C_Si defect near the SiO₂/4H-SiC interface, polar-face model 3, 5.1 Å into the amorphous SiO2 from interface 1, the Si face, (0001), of 4H-SiC against SiO2, at a site bonded to 4 O by HSE (remark: one site in one model; one charge is only metastable; includes a wider rearrangement of the stack; its depth differs with its charge; this method missed its lab check; includes rebonding) => vertical transition level for charge -2 to -1 above the VBM of 4H-SiC 0.88 eV, Franck-Condon relaxation energy in charge state -1 after the vertical transition from -2 2.96 eV, mass-weighted distortion ΔQ (-1/-2) 10.2 amu^½ Å